DFT results

According to one-shot HSE06 on r²SCAN+rVV10 orbitals and geometries, a vacuum-separated Hf0.5Zr0.5O2 (211) slab containing 5 cation planes and constructed from the antipolar orthorhombic structure (space group Pbca) (uncapped, strained -1.5% along both in-plane axes, Hf and Zr each occupying every other cation plane, face indexed on a 10.0 × 5.2 × 5.1 Å lattice) (remark: this method missed its lab check; the k-mesh can miss a band edge) has a bulk-based ionization potential (IP) of the surface with higher E_vac of 8.41 eV and an ionization energy from the bulk VBM at the surface with the lower vacuum level of 8.35 eV.